Computed values

1. β-Si$_3$N$_4$(0001) with 6.0 NH$_2$/nm² and 6.0 NH/nm², band of the antisymmetric Si-N stretch of NH bonded to two Si (mixed with the bend of CH bonded to two C and Ru; one mode per cell) at the reacting site after the step Ru(chd)(CO)3 → Ru(chd)(CO)2* + CO (chd = 1,3-cyclohexadiene), cell area 1.5 nm²: r2SCAN+rVV10 (remark: the product may have lower forms) mean bond length ⟨r⟩ of the stretching bonds 1.710 angstrom, longitudinal interatomic force constant (Cartesian IFC) of the bond 20.4 eV/Å², contribution of the assigned motion to the band 37 %
2. bare GaN(10-10), band of the antisymmetric Ga-N stretch of N bonded to three Ga and Si (the higher in wavenumber of 2 such; one mode per cell) at the reacting site after the step SiMe3(NMe2) → SiMe3* + NMe2*, 1.0 nm² cell: GGA-PBEsol (remark: the product may have lower forms) mean bond length ⟨r⟩ of the stretching bonds 1.978 angstrom
3. α-cristobalite SiO2(101) with 4.9 single silanols per nm², band of the O-H stretch of weakly hydrogen-bonded OH bonded to Si (the lower in wavenumber of 2 such; 2 modes per cell) at the reacting site before the step O-H* + SiMe3(NC4H8) → O-SiMe2(NC4H8)* + CH4, 1.6 nm² cell: rev-vdW-DF2 mean bond length ⟨r⟩ of the stretching bonds 0.981 angstrom
4. Si$_{0.5}$Ge$_{0.5}$(100), with OH on each dimer's Si and H on its Ge, on alternate sides of the row, band of the O-H stretch of OH bonded to Si (3 modes per cell) at the reacting site before the step O-H* + MoO2Cl2 → O-MoO2Cl* + HCl, cell area 1.2 nm²: rev-vdW-DF2 (remark: one random arrangement of the alloy) mean bond length ⟨r⟩ of the stretching bonds 0.973 angstrom
5. amorphous InGaZnO$_4$ surface with 6.9 OH groups per nm², band of the O-H stretch of OH bonded to In and Zr (mixed with the O-H stretch of OH bonded to Ga; one mode per cell) at the reacting site after the step O-ZrCl3* + H2O → O-ZrCl2(OH)* + HCl (earlier: ZrCl4 binds at O-H and loses Cl as HCl), cell area 1.2 nm²: GGA-PBEsol (remark: one small patch, and a learned potential made the glass; other bonds also changed, which the equation doesn't show; the product may have lower forms) mean bond length ⟨r⟩ of the stretching bonds 0.972 angstrom
6. hydroxylated monoclinic HfO2(-111), with 2.3 terminal OH and 2.3 bridging OH per nm², band of the symmetric C-H stretch of CH3 bonded to C (2 modes per cell) at the reacting site after the step O-H* + GaEt3 → O-GaEt2* + C2H6, 1.3 nm² cell: GGA-PBEsol (remark: the product may have lower forms) mean bond length ⟨r⟩ of the stretching bonds 1.108 angstrom
7. bare Ge(100), with buckled dimers (p(2×2)), band of the C-C stretch of CH3 bonded to C (mixed with the N-C stretch of CH3 bonded to N; the 2nd highest in wavenumber of 3 such; 2 modes per cell) at the reacting site after the step Hf(NEtMe)4 → Hf(NEtMe)3* + NEtMe*, 1.3 nm² cell: GGA-PBEsol (remark: another conformer than in r2SCAN+rVV10; the product may have lower forms) mean bond length ⟨r⟩ of the stretching bonds 1.519 angstrom
8. bare Mo(110), band of the antisymmetric C-H stretch of CH3 bonded to Si (2 modes per cell) at the reacting site before the step Cl* + SiMe3* → SiMe3Cl (earlier: SiMe3Cl dissociates at its bond to Cl), 1.1 nm² cell: r2SCAN+rVV10 mean bond length ⟨r⟩ of the stretching bonds 1.093 angstrom, longitudinal interatomic force constant (Cartesian IFC) of the bond 30.3 eV/Å²
9. Si(100)-(2×1), with one H on each dimer atom, band of the C-C stretch of CH2 bonded to C and Si (mixed with the C-C stretch of CH3 bonded to C; rock of CH3 bonded to C; the lower in wavenumber of 2 such; one mode per cell) at the reacting site after the step Si-H* + Si(nPr)Cl3 → Si-Si(nPr)Cl2* + HCl, 1.2 nm² cell: r2SCAN+rVV10 (remark: the product may have lower forms) mean bond length ⟨r⟩ of the stretching bonds 1.532 angstrom, longitudinal interatomic force constant (Cartesian IFC) of the bond 16.7 eV/Å², contribution of the assigned motion to the band 34 %
10. bare Ru(0001), band of the C-C stretch of CH3 bonded to C (one mode per cell) at the reacting site before the step Et* → CH2=CH2* + H* (earlier: Et is adsorbed alone), 1.0 nm² cell: GGA-PBEsol mean bond length ⟨r⟩ of the stretching bonds 1.534 angstrom
11. hydroxylated α-Al2O3(0001), with 15.3 bridging OH per nm², band of the antisymmetric N-C stretch of CH3 bonded to N (mixed with the bend of OH bonded to two Al; rock of CH3 bonded to N; one mode per cell) at the reacting site before the step O-H* + O-SiMe2(NMe2)* → (O)2SiMe2* + HNMe2 (earlier: SiMe2(NMe2)2 binds at O-H and loses NMe2 as HNMe2), 1.4 nm² cell: GGA-PBEsol mean bond length ⟨r⟩ of the stretching bonds 1.453 angstrom
12. Ir(111) with 0.25 ML of O in fcc hollows, (2×2), band of the antisymmetric Ru-C stretch of CH bonded to two C and Ru (mixed with the skeletal bend at Ru bonded to 10 C; skeletal bend at C bonded to three C and Ru; the higher in wavenumber of 2 such; one mode per cell) at the reacting site after the step Ru(EtCp)2 → C14H17Ru* + H* (Ru(EtCp)2 dissociates at a C-H bond of an ethyl's CH3), cell area 1.0 nm²: r2SCAN+rVV10 (remark: the product may have lower forms) mean bond length ⟨r⟩ of the stretching bonds 2.192 angstrom, longitudinal interatomic force constant (Cartesian IFC) of the bond 5.9 eV/Å², contribution of the assigned motion to the band 38 %